alpha-Al2O3 (R-3c), Ge on Al's site next to a vacancy of O, charge 0, spin 1/2, about C1 symmetry, nucleus: Al with 5 O at 1.85 to 1.97 Å, 2.91 Å from the atom with the most spin | r2SCAN on HSE06 geometries (remark: the isotropic part lacks core polarization) | isotropic ²⁷Al hyperfine coupling a 326 MHz | axial ²⁷Al hyperfine coupling b (A∥ = a + 2b) 17.2 MHz
wurtzite aluminum nitride (#186), hydrogen-carbon pair (Hᵢ–C_{N}), charge +1, spin 1/2, about Cs symmetry, nucleus: Al with 3 N at 1.87 to 1.88 Å and 1 C at 2.00 Å, 2.0 Å from the atom with the most spin | DD-PBE0 on HSE06 geometries (remark: the isotropic part lacks core polarization) | isotropic ²⁷Al hyperfine coupling a -20.5 MHz | axial ²⁷Al hyperfine coupling b (A∥ = a + 2b) -0.21 MHz